- amorphous In-Ga-Zn oxide (In:Ga:Zn = 3:1:1), metal atom (of those within 4 Å) whose 1s level changes most at interstitial H (charge +1): LAK ΔSCF on r²SCAN geometries (remark: not checked against measurements; a learned potential made the glass; some sites aren't minima in HSE06; some sites include a lasting rearrangement of the glass) 1σ of the In 3d CLS (N = 22 sites with In as that atom) 0.26 eV
- a-InZnO (In:Zn = 1:1), metal with a share of the trapped electrons at interstitial H (charge -1; with two electrons trapped on metals): r²SCAN ΔSCF (remark: not checked against measurements; a learned potential made the glass; most sites may ionize in a larger cell; some sites aren't minima in HSE06; most sites include a lasting rearrangement of the glass; most sites are probably less stable than at charge +1) 1σ of the In 3d CLS (N = 38 sites with In as that atom) 0.27 eV
- a-InZnO (In:Zn = 1:3), metal with a share of the trapped electrons at an O vacancy holding one H (charge -1; with two electrons trapped on metals): LAK ΔSCF on r²SCAN geometries (remark: not checked against measurements; a learned potential made the glass; most sites may ionize in a larger cell; some sites aren't minima in HSE06; some sites include a lasting rearrangement of the glass; most sites are probably less stable than at charge +1) 1σ of the In 3d CLS (N = 21 sites with In as that atom) 0.22 eV, 1σ of the Zn 2p CLS (N = 25 sites with Zn as that atom) 0.23 eV
- amorphous In-Ga-Zn oxide (In:Ga:Zn = 1:2:1), nearest metal to an H on metal at an O vacancy holding one H (charge -1; with two electrons trapped on metals): HSE06 ΔSCF on r²SCAN geometries (remark: not checked against measurements; a learned potential made the glass; some sites may ionize in a larger cell; most sites are probably less stable than at charge +1) 1σ of the In 3d CLS (N = 4 sites with In as that atom) 0.10 eV
- amorphous InGaZnO_x (In/Ga/Zn molar ratio 4/1/1), metal with a share of the trapped electrons at interstitial H (charge -1; with two electrons trapped on metals): r²SCAN ΔSCF (remark: not checked against measurements; a learned potential made the glass; some sites may ionize in a larger cell; some sites aren't minima in HSE06; most sites include a lasting rearrangement of the glass; most sites are probably less stable than at charge +1) 1σ of the In 3d CLS (N = 46 sites with In as that atom) 0.33 eV